Calculations on a neutral S atom on Si's site in H-terminated Si(001)-(2×1) under −3.0% biaxial strain (calculated in a cell of 2.22 square nanometers) with RPBE//r²SCAN+rVV10 (remark: r2SCAN+rVV10 missed its lab check; a carrier lies partly on the slab's underside; includes a rearrangement of the surface; other bonds change too; the dopant has lost some of that site's bonds) yield a segregation energy, ninth to third atomic layer between the dimer rows, negative values favorable of -0.23 eV. With r²SCAN+rVV10, we obtain for a neutral Te atom on Ge's site in clean Ge(001)-2×1 (1.28 nm² cell) (remark: this method missed its lab check; its electronic state is in doubt; may include the trapping of the dopant's carrier) a third-layer segregation energy between the dimer rows, referenced to the ninth layer, negative if favourable of -0.81 eV.